1. dissociation of adsorbed AlH(CH₃)Br into adsorbed Al(CH₃)Br and an adsorbed H atom on Al-terminated γ-TiAl(110): optB88-vdW//rev-vdW-DF2 (remark: the same calculation in rev-vdW-DF2 missed its lab check) forward activation barrier from the adsorbed reactant 0.08 eV, transition-state level on the energy profile, with the gas-phase reactant as zero -1.73 eV
2. clean Si(001)-(2×1) surface, band of the twist of SiH2 bonded to C and Ge (mixed with the rock of CH3 bonded to Si; one mode per cell) at the reacting site after the step SiH3CH3(g) → SiH2CH3* + H* (at the two atoms of one dimer (bare Si and bare Ge)), 2.4 nm² cell: rev-vdW-DF2 (remark: not checked against measurements; the product may have lower forms) IR intensity per cell from the dynamic dipole normal to the surface 0.0 km/mol
3. 4H-SiC in P63mc, In on C's site, 4H polytype, hexagonal (h) C site, charge +1, 2 unpaired electrons, no free-carrier scattering, 1e20 defects/cm³, averaged over directions: PBEsol (partly with r2SCAN force constants) + T-matrix and Boltzmann transport (remark: the same calculation in r2SCAN missed its lab check on dopants that give free carriers; the defect's scattering is probably a little low; leaves out scattering by the defect's spin or reorientation; from a small supercell, whose images affect the defect strongly; sensitive to a small gap between the defect's levels) decrease in the lattice contribution to the thermal conductivity at 300 K 73 %, defect-induced thermal resistivity at 300 K 6.4 m K/kW
4. NbIrSi in Pnma, r2SCAN structure, axes b < a < c: LAK + Boltzmann transport with a constant relaxation time (remark: the same calculation in r2SCAN missed its lab check on Hall coefficients for a constant mean free path; a component's sign depends on the scattering that is assumed) low-field Hall coefficient R0 for H ∥ a at T = 295 K -4.86 ×10⁻¹⁰ m³/C, ordinary low-field Hall coefficient RH for B ∥ b at 295 K (negative for electrons) -1.70 ×10⁻¹⁰ m³/C, low-field ordinary Hall coefficient RH at 295 K for B ∥ c -15.5 ×10⁻¹⁰ m³/C, orientation-averaged normal Hall coefficient at 295 K (low field, negative for n-type conduction) -7.36 ×10⁻¹⁰ m³/C